formula, symmetry, case, functional, remark, result
InP (indium(III) phosphide), "F-43m, No. 216", "In-site Ni impurity at the Lomer edge dislocation with P core, Burgers vector 1/2⟨110⟩, line along ⟨110⟩, glide plane (001), core structure: 5/7 ring, one defect per 16.7 Å of line", HSE06 on r2SCAN geometries, not checked against measurements; the crystal between the cell's cores is strongly sheared, "thermodynamically stable defect charge state at the core, midgap Fermi level -1 e; lowest-formation-energy charge state in the bulk crystal, EF at midgap -1 e; Fermi level above the bulk VBM at which the defect in the bulk changes between charge states 0 and -1 0.23 eV"
Al_i in amorphous As2Se3, -, electron chemical potential at midgap, r2SCAN+rVV10 on r2SCAN geometries, the same calculation in r2SCAN missed its lab check; a learned potential made the glass; the guest binds to a flaw of the glass in some cells, charge state with the lowest formation energy 1 e
GaP, F-43m, "As on Ga's site at the P core of the perfect 60° dislocation, Burgers vector 1/2⟨110⟩, line along ⟨110⟩, glide plane (111), core structure: glide set, with a 5/7 ring and a single period, one defect per 15.4 Å of line", HSE06 on r2SCAN geometries, not checked against measurements, "thermodynamically stable defect charge state at the core, midgap Fermi level 0.00 e; lowest-formation-energy charge state in the bulk crystal, EF at midgap 1 e; +2/0 charge-state transition energy at the dislocation core, referenced to the bulk valence band edge 1.03 eV; Fermi level above the bulk VBM at which the defect in the bulk changes between charge states +2 and +1 0.80 eV; Fermi level above the bulk VBM at which the defect in the bulk changes between charge states +1 and 0 1.19 eV; Fermi level above the bulk VBM at which the defect in the bulk changes between charge states 0 and -1 2.19 eV"
Sn_i in amorphous Zr2Al2O7, -, electron chemical potential at midgap, r2SCAN+rVV10 on r2SCAN geometries, not checked against measurements; a learned potential made the glass, charge state with the lowest formation energy 2 e
ZnO (zinc(II) oxide), "P63mc, No. 186", "N_O at the perfect basal screw dislocation, Burgers vector 1/3⟨11-20⟩, line along ⟨11-20⟩, core structure: shuffle set, in the middle of a six-membered ring, one defect per 12.9 Å of line", HSE06 on r2SCAN geometries, not checked against measurements, "thermodynamically stable defect charge state at the core, midgap Fermi level 0.00 e; lowest-formation-energy charge state in the bulk crystal, EF at midgap 0.00 e; +2/0 charge-state transition energy at the dislocation core, referenced to the bulk valence band edge 1.08 eV; 0/-1 charge-state transition energy at the dislocation core, referenced to the bulk valence band edge 1.82 eV; Fermi level above the bulk VBM at which the defect in the bulk changes between charge states +1 and 0 0.00 eV; Fermi level above the bulk VBM at which the defect in the bulk changes between charge states 0 and -1 1.37 eV"
Si (silicon), "Fd-3m, No. 227", "Pt substituting for Si at the 90° Shockley partial, Burgers vector 1/6⟨112⟩, line along ⟨110⟩, glide plane (111), core structure: glide set, with the single-period reconstruction, one defect per 15.4 Å of line", HSE06 on r2SCAN geometries, not checked against measurements, "thermodynamically stable defect charge state at the core, midgap Fermi level 0.00 e; lowest-formation-energy charge state in the bulk crystal, EF at midgap 0.00 e; 0/-1 charge-state transition energy at the dislocation core, referenced to the bulk valence band edge 0.88 eV; Fermi level above the bulk VBM at which the defect in the bulk changes between charge states +2 and +1 0.07 eV; Fermi level above the bulk VBM at which the defect in the bulk changes between charge states +1 and 0 0.35 eV; Fermi level above the bulk VBM at which the defect in the bulk changes between charge states 0 and -1 0.88 eV"
CdTe, F-43m, "In on Cd's site at the Te core of the 30° Shockley partial, Burgers vector 1/6⟨112⟩, line along ⟨110⟩, glide plane (111), lowest core structure found, one defect per 18.5 Å of line", HSE06 on r2SCAN geometries, not checked against measurements, "lowest-formation-energy charge state in the dislocation core, EF − EV = 57% of Eg 1 e; ground-state charge of the defect in bulk material away from the dislocation, Fermi level 57% of the gap above the valence band edge 1 e"
one Co interstitial in phosphorus-doped silica glass with one P per eight Si, -, electron chemical potential at midgap, r2SCAN, not checked against measurements; the glass is a bond-switching model, charge state with the lowest formation energy 1 e